DFT results

* Cd5S3SeTe [R3m]: PBEsol bulk modulus B 54 GPa
* AlIn2ScN4 [Cmmm]: PBEsol bulk modulus B 203 GPa
* Ti2GaN [R-3m]: HSE06 bulk modulus B 174 GPa [expt.: Ti2GaN (P63/mmc): bulk modulus 189 GPa (anvil cell compression)]
* Li3AlGa2O6 [P-31m]: PBEsol bulk modulus B 131 GPa
* Ni2NbTi3 [P4/mmm]: PET-OMat-S (machine-learned potential) bulk modulus B 141 GPa
* Ca2ICl3 [Cm]: HSE06+D3(BJ) bulk modulus B 18 GPa
* CdPb4S5 [R-3m]: revPBE0 bulk modulus B 58 GPa
* Co6FeMnB4 [Amm2]: PBEsol bulk modulus B 265 GPa
* Ba9TeSe2 [C2/m]: PBEsol bulk modulus B 13 GPa
* Ta3NbMo2 [P4/mmm]: HSE12s bulk modulus B 225 GPa
* Cs2HgSiSe4 [I-4]: PBEsol bulk modulus B 23 GPa
* PtTa5 [Cmmm]: PET-MAD-S 1.6 (machine-learned potential) bulk modulus B 168 GPa